| Formula | Space group | System | Functional | Principal ¹⁷O hyperfine value (smallest in size) [MHz] | Principal ¹⁷O hyperfine value (middle in size) [MHz] | Principal ¹⁷O hyperfine value (largest in size) [MHz] | Core-polarization part of the isotropic ¹⁷O hyperfine coupling [MHz] |
|---|---|---|---|---|---|---|---|
| alpha-aluminum oxide | - | magnesium substituting for aluminum next to carbon substituting for aluminum, charge +1, spin 1/2, about C1 symmetry, nucleus: O with 2 Al at 1.82 to 1.91 Å and 1 Mg at 1.96 Å, with the most spin | hybrid DFT (HSE06) | 77.2 | 78.1 | -297 | 104 |
| monoclinic ZrO2 | P21/c | F on O's site next to Nb on Zr's site, charge +1, spin 1/2, on the O site with 3 Zr at a mean 2.09 Å, about C1 symmetry, nucleus: O with 1 Nb at 2.08 Å and 3 Zr at 2.19 to 2.29 Å, 2.08 Å from the atom with the most spin | hybrid DFT (HSE06) | 5.92 | -5.95 | 6.68 | 1.63 |
| baddeleyite-type hafnia | - | hydrogen interstitial next to yttrium substituting for hafnium, charge +1, spin 1/2, about C1 symmetry, nucleus: O with 3 Hf at 2.04 to 2.16 Å, 2.71 Å from the atom with the most spin | hybrid DFT (HSE06) | -0.18 | 0.21 | -37.8 | 10.6 |
| beta-Ga2O3 | C2/m | Mg on Ga's site next to Mg on Ga's site, charge +1, spin 3/2, on the Ga site with 6 O at a mean 2.00 Å and the Ga site with 6 O at a mean 2.00 Å, about C1 symmetry, nucleus: O with 2 Ga at 1.90 Å and 1 Mg at 2.11 Å, 4.93 Å from the atom with the most spin | hybrid DFT (HSE06) | 11.2 | 11.5 | -90.3 | 29.1 |